Crystal  Method  Result
Ge(Si3+ site)-O-Si3+ migration pathway of fluorine in Si(110)/SiO$_2$ interface structure D (system charge -1, across #13, Si-O-Si = 137 deg)  HSE06 (CP2K, on relaxed structures)  E$_f$ (relative to the atom in c-Si and the same-charge host) -2.17 eV; energy barrier for the hop 1.85 eV
magnesium jump along Si(IV)-O-Si(IV) in amorphous SiO$_2$ model A with net charge +2 (across bridge 22, Si-O-Si bond angle of 136°)  PET-MAD (a learned potential)  E$_f$ (relative to the atom in c-Si and the same-charge host) -1.64 eV; hop reaction energy (E$_{FS}$ − E$_{IS}$) 3.26 eV
F jump along Si(0)-Si(+1)-O (entry 16, Si-Si distance 2.34 Å, Si-O-Si angle 139°) in model A of the Si(001)-SiO$_2$ interface with a net charge of +1  PET-MAD (a learned potential)  E$_f$ (relative to the atom in c-Si and the same-charge host) -0.366 eV; hop reaction energy (E$_{FS}$ − E$_{IS}$) -0.667 eV
H migration in the +1 charge state along the O–Si⁴⁺–O path at a thick Si(001)/SiO$_2$ interface (model D, around site 16, Si–O–Si angles 131° and 139°)  hybrid DFT (HSE06)  E$_f$ (relative to the atom in c-Si and the same-charge host) -1.63 eV; hop reaction energy (E$_{FS}$ − E$_{IS}$) 0.442 eV; energy barrier for the hop 1.09 eV
As migrating along the Si⁰–Si³⁺–O path at the Si(111)/SiO$_2$ interface under -7.0% strain (charge state -1, model A, entry 13: Si–Si = 2.34 Å, Si–O–Si = 133°)  hybrid DFT (HSE06)  E$_f$ (relative to the atom in c-Si and the same-charge host) 1.44 eV; hop reaction energy (E$_{FS}$ − E$_{IS}$) 3.14 eV
Si(0)-Si(III)-O hop of Al at the interface between (110)-oriented silicon and SiO$_2$ (structural model E, entry 2, 2.30 Å Si-Si bond, 121° Si-O-Si angle, system charge +1)  PET-MAD (a learned potential)  E$_f$ (relative to the atom in c-Si and the same-charge host) 0.683 eV; hop reaction energy (E$_{FS}$ − E$_{IS}$) 1.48 eV
Si⁰–Si²⁺–O diffusion pathway for oxygen at the interface between (001) silicon and SiO$_2$ (charge state +1, model B, entry 35: Si–Si = 2.42 Å, Si–O–Si = 145°)  PET-MAD (a learned potential)  E$_f$ (relative to the atom in c-Si and the same-charge host) -1.59 eV; energy barrier for the hop 6.23 eV
Si hopping along O-Si⁴⁺-NH(for O) at a rough Si(001)/SiO2 interface (around 1: Si-O-Si 115° and 132°) at +3.9% strain with charge +2  PET-MAD (a learned potential)  E$_f$ (relative to the atom in c-Si and the same-charge host) 3.65 eV; hop reaction energy (E$_{FS}$ − E$_{IS}$) 1.35 eV
H jump along Zn–Si³⁺–O (substitutional Zn at the Si⁰ site) at the +1.0%-strained Si(110)–SiO$_2$ interface with charge -1 (model H, entry 52: Si–Si = 2.31 Å, Si–O–Si = 146°)  r2SCAN (VASP, relaxed)  E$_f$ (relative to the atom in c-Si and the same-charge host) -2.50 eV; hop reaction energy (E$_{FS}$ − E$_{IS}$) 1.40 eV
single Li atom moving along the O–Si⁴⁺–O linkage around site no. 21 (θ(Si–O–Si) = 150°, 141°) at the model B Si(001)–SiO$_2$ interface with -1.5% applied strain and a total charge of +1  hybrid DFT (HSE06)  E$_f$ (relative to the atom in c-Si and the same-charge host) -1.95 eV; hop reaction energy (E$_{FS}$ − E$_{IS}$) -0.552 eV; energy barrier for the hop 0 eV
Ga hopping along O-Al(for Si⁴⁺)-O at a rough Si(001)/SiO2 interface (around 19: Si-O-Si 142° and 132°) with charge -1  HSE06 (VASP, on a learned potential's structure)  E$_f$ (relative to the atom in c-Si and the same-charge host) 0.182 eV; energy barrier for the hop 0.385 eV
Si hopping along Si³⁺-Si³⁺-O at a Si(001)/SiO2 interface, model B (entry 2: Si-Si 2.26 Å, Si-O-Si 125°) with charge +1  r2SCAN (CP2K, on a learned potential's structure)  E$_f$ (relative to the atom in c-Si and the same-charge host) 4.18 eV; energy barrier for the hop 0 eV
Be hopping along Si¹⁺-O-Si⁴⁺ at a Si(110)/SiO2 interface, model C (across 10: Si-O-Si 135°) at +3.0% strain with charge +1  HSE06 (VASP, on relaxed structures)  E$_f$ (relative to the atom in c-Si and the same-charge host) -1.85 eV; energy barrier for the hop 1.18 eV
H hopping along Be(for Si⁰)-Si³⁺-O at a Si(110)/SiO2 interface, model H (entry 52: Si-Si 2.31 Å, Si-O-Si 146°) at +1.0% strain with charge +1  PET-MAD (a learned potential)  E$_f$ (relative to the atom in c-Si and the same-charge host) -1.92 eV; hop reaction energy (E$_{FS}$ − E$_{IS}$) 1.06 eV
P hopping along Si³⁺-O-Si⁴⁺ at a rough Si(001)/SiO2 interface (across 2: Si-O-Si 124°) with charge +1  PET-MAD (a learned potential)  E$_f$ (relative to the atom in c-Si and the same-charge host) 5.39 eV; hop reaction energy (E$_{FS}$ − E$_{IS}$) -0.141 eV
O hopping along Si³⁺-SiH2(for O)-Si⁴⁺ at a Si(111)/SiO2 interface, model A (across 22: Si-O-Si 141°) at -2.4% strain with charge -1  PET-MAD (a learned potential)  E$_f$ (relative to the atom in c-Si and the same-charge host) -1.14 eV; hop reaction energy (E$_{FS}$ − E$_{IS}$) -0.442 eV